{"formula": "TiTa2CN2", "sg": "P3m1", "case": "in the unit cell of TiW2CN2", "xc": "DFT (PBEsol)", "net moment [μB per atom]": 0.08}
{"formula": "MnSn2", "sg": "P4/mmm", "xc": "r2SCAN meta-GGA", "remark": "not the ground state", "net moment [μB per atom]": 1.30}